[r2SCAN] Ca3(PO4)2 (space group R-3m): calculated band gap = 6.30 eV